Task: estimate the RPBE//rev-vdW-DF2 result for the reaction Rh(cod)(Cp)* → Rh(cyclo[CCH2CH2CHCHCH2CH2CH])(Cp)* + H* on Rh(211) precovered with 7.9 NH per nm² (1.78 nm² cell, cod: 1,5-cyclooctadiene).
Answer: E_TS relative to the gas-phase reactant 2.39 eV

Task: estimate the RPBE//rev-vdW-DF2 result for H abstraction from (CH3)3CNH2* forming CH3C(CH2)(CH3)NH2* and H* on Ru(0001) functionalized with 2.5 acac per nm² (1.59 nm² cell, acac: acetylacetonate) (remark: any barrier to entering the layer is left out).
Answer: E_TS relative to the gas-phase reactant 1.25 eV

Task: estimate the optB88-vdW//rev-vdW-DF2 result for the decomposition of surface-bound MoO2I2 to surface-bound MoO2I and I on Mo(321) with 5.4 coadsorbed Al atoms per nm² (lateral cell area: 1.11 nm²) (remark: the same calculation in rev-vdW-DF2 missed its lab check on clean surfaces' barriers).
Answer: E_TS relative to the gas-phase reactant -5.62 eV and E_TS(covered) − E_TS(clean), both relative to the gas phase 1.08 eV